hexagonal VCo(10-10) (P6_3/mmc), 8.1 Å film
functional: DFT (r2SCAN)
remark: doubtful
γ_surf: 2.83 J m⁻²

RhTi, film with its surfaces parallel to the (001) planes, about 8 Å thick, with Ir for the outermost Rh
functional: vdW-DF3-opt1
E_vac − EF: 4.66 eV

cubic CoMg (Fd-3m), Mn_{Co} center (site 1 of 2), 1 in 12
functional: hybrid DFT (HSE06)
remark: doubtful: the cell isn't fully relaxed
density of states N(E) averaged over approximately EF ± 0.4 eV: 0.322 states/eV per atom
spin polarization near the Fermi level: -9.08 %
total magnetization of the cell: 25.9 μ_B
maximum site-projected spin moment: 4.112 μ_B

orthorhombic CoPTe (Pmn2_1)
functional: DFT (r2SCAN)
unit-cell edge length a: 3.649 angstrom
b lattice parameter: 4.801 angstrom
cell length c: 5.838 angstrom
calculated density: 7.062 g/cm^3
nearest-neighbor distance averaged over all atoms: 2.354 angstrom
closest atom–atom distance: 2.282 angstrom

tetragonal Ti2Sr2AsSbOF2 (I4mm), N_{O} center, 1 in 4
functional: DFT (r2SCAN)
unit-cell edge length a: 4.084 angstrom
cell length c: 20.10 angstrom
⟨d⟩ from the doped site to its 4 NNs: 2.006 angstrom
per-atom volume change ΔV/V0: -0.105 %

orthorhombic Ga3Ir3TiHf2Ca3 (Imm2)
functional: hybrid DFT (HSE06)
formation energy per atom: -0.51 eV/atom

orthorhombic Al5GaNi6 (Cmmm)
functional: DFT (LDA)
calculated band gap: 0.00 eV

rhombohedral Ni3Pt(11-20) (R-3m), 3.9 Å film
functional: PBEsol+SOC
E_vac − EF: 4.88 eV

In3Te2 (R-3m)
functional: PET-MAD-S 1.6 (machine-learned potential)
mean atomic volume: 30.7 Å³ per atom

Po (R-3m), neutral C interstitial, 32-atom cell, from the pure elements
functional: TM
remark: doubtful: it includes the strain energy of another functional's geometry
defect formation enthalpy ΔHf: 4.89 eV

tetragonal Ni5Pt6Co (P4/mmm), neutral V_{Ni} center (site 3 of 3), 48-atom cell
functional: DFT (PBEsol)
density of states N(E) averaged over approximately EF ± 0.4 eV: 1.434 states/eV per atom
spin polarization near the Fermi level: -39.58 %
total magnetization of the cell: 29.76 μ_B
maximum site-projected spin moment: 1.988 μ_B

monoclinic HgRh2IrLa2 (C2/m)
functional: PET-MAD-S 1.6 (machine-learned potential)
K0: 121 GPa